First-principles data

When a C atom (bonded to 3 H and Pt, and to Ru of the surface) of intact adsorbed Pt(MeCp)Me3 on Ru(0001), with a quarter layer of O in hcp hollows (2×2) (coverage 0.99 per nm²) is calculated with r²SCAN on r²SCAN+rVV10 geometries (remark: partly dissociated, with a bond stretched by over 18%), the Bader charge of C (ground state) is -0.19 e, the Bader charge of C (with the core hole, counting its charge) is -1.07 e and the adsorbate's gain of Bader electrons with the core hole (which overstates the charge transfer) is 0.63.
When the N-for-O substitution in amorphous In-Zn oxide with 1 In to every 5 Zn (on a fourfold-coordinated O site with Zn (2.00, 2.11 Å) and In (2.15, 2.21 Å) neighbors in the defect-free host) is calculated with HISS (remark: a learned potential made the glass; not checked against measurements, and a related check on crystals missed; a single hole may be bound too weakly; one site in one model), the transition level below conduction band (+1/0) is 0.80 eV, the transition level below conduction band (0/-1) is 0.72 eV, the transition level above valence band (+1/0) is 2.28 eV and the transition level above valence band (0/-1) is 2.36 eV.
We ran optB88-vdW//rev-vdW-DF2 on PtF₂ adsorbed on Si-terminated PtSi(011) (axes b < a < c) (remark: the same calculation in rev-vdW-DF2 missed its lab check; some starts fell apart, so it may be short-lived) and found that its adsorption energy (negative if bound) is -3.48 eV and its formation energy (against Pt(s), HF(g) and H2(g)) is 0.90 eV.
When a freestanding 1.13 nm (11-20) film of MoP in P-6m2, no. 187 (7-layer slab) is calculated with RPBE on rescaled r²SCAN geometries (remark: functionals differ widely on its moments), the largest atomic magnetic moment is 0.00 μB.
When the aqueous-phase reaction between HF and SiF₂(CH₂SiH₃)₂ forming SiH₃(CH₃) and SiF₃(CH₂SiH₃) (1 molar in pure water, molecules treated as undissociated, explicit solvent omitted) is calculated with ωB97M-V/C-PCM//B3LYP-D4 (remark: checked against only a few measurements), the Gibbs energy of reaction at 25 °C is -124.7 kJ/mol.
When the reaction AlBr2* + F* + SiBr4(g) → AlBr3* + SiFBr3(g) at a top Al atom (originally bonded to 4 F and 2 O) on amorphous AlOF (in a rebuilt form of the surface, 1.39 nm² cell) is calculated with r²SCAN+rVV10 (remark: not checked against measurements; a state may be metastable; one site of one small amorphous model), the reaction energy of the ligand's uptake is 0.46 eV.
When gaseous SiCl2(NEtMe) (name: dichloro(ethylmethylamido)silicon) is calculated with ωB97X-D3(BJ), the zero-point energy is 3.148 eV.
When the aqueous cleavage of the Si-O bond of SiF2-O in the ring SiF2O(SiH2O)4 (a cluster model of SiO2) by F⁻ (with 3 extra explicit water molecules and 1 M etchant, via an associative route other than the lowest route identified) is calculated with LC-ωPBE-D3(BJ)/SMD//B3LYP-D4 (remark: this method missed its lab check), the Gibbs energy barrier at 25 °C (largest rise from the reactants or any minimum reached first) is 44.6 kJ/mol.
When an In atom (bonded to 5 O at 2.05 to 2.18 Å) in amorphous In-Ga-Zn-O (In:Ga:Zn = 1:3:2) (sample 2, generated by quenching, no defect introduced) is calculated with r²SCAN with semicore states (remark: such values missed their lab check, which had only other elements; a learned potential made the glass), the quadrupole coupling C_Q of ¹¹⁵In is 201 MHz.
We ran r²SCAN+rVV10 on a single Ga adatom on freestanding graphene with a four-atom hole (one C and its three neighbours) passivated by one H per rim atom (6 rim atoms) (remark: this method missed its lab check) and found that its binding energy (at its deepest site, against the free atom, positive if bound) is 1.81 eV, its energy relative to the free atom (at the transition state for passing through) is -0.26 eV, its energy relative to bulk Ga (at its deepest site) is 1.22 eV, its energy relative to bulk Ga (at the transition state for passing through) is 2.77 eV, its energy relative to an adatom on the pristine sheet (at its deepest site) is -0.83 eV and its energy relative to an adatom on the pristine sheet (at the transition state for passing through) is 0.73 eV.
We ran B2GP-PLYP-D3(BJ)//ωB97X-D3(BJ) on the gas-phase bond fission of H₂O₂ yielding HO₂ + H (parent molecule: hydrogen peroxide) (remark: not checked against measurements) and found that its bond dissociation energy at 0 K is 3.55 eV.
We ran HSE06-D3(BJ)//r²SCAN+rVV10 on the reaction Ge (adatom) + Ga (top layer) → Ge (top layer) + Ga (adatom) (incorporation of an adatom) on clean GaN(10-10) (1.32 nm² cell) (remark: not checked against measurements) and found that its incorporation energy (negative if favourable) is -0.52 eV.
We ran HSE06 on r²SCAN+rVV10 geometries on a Pca2_1 HfO₂ (101) slab in vacuum (8 cation layers) (P ∥ c, 1 × (O → NH) per face, 36 Å² cell) (remark: not checked against measurements; it may have no barrier to the lower form; sensitive to the arrangement of H; only metastable; the k-mesh can miss a band edge) and found that its electron affinity (from the bulk band edge, polarization's positive face) is -0.09 eV and its electron affinity (from the bulk band edge, polarization's negative face) is 1.86 eV.
We ran HSE06 on r²SCAN geometries on a Zn atom (bonded to 4 O; 3.78 Å from the defect) at an O vacancy holding one H (charge +1; as H on metal; the missing O was bonded to 2 In and 2 Zn; nearest metals Zn at 2.0 Å, In at 2.3 Å, Zn at 2.4 Å, In at 2.5 Å and Zn at 2.9 Å) in amorphous In-Ga-Zn oxide (In:Ga:Zn = 5:1:6) (remark: such values missed their lab check; a learned potential made the glass) and found that its quadrupole coupling C_Q of ⁶⁷Zn is -10.6 MHz.
When Cu on V's site in V2N in P-31m (rich limits set by the pure elements or spontaneous vacancies, ignoring other compounds) is calculated with r²SCAN (remark: not checked against measurements), the solution energy (V-rich, Cu from bulk Cu) is 2.76 eV and the solution energy (N-rich, Cu from bulk Cu) is 1.12 eV.
We ran r²SCAN on YCu₂Si₂ in I4/mmm, no. 139 and found that its lattice constant a is 3.963 Å and its lattice constant c is 9.912 Å.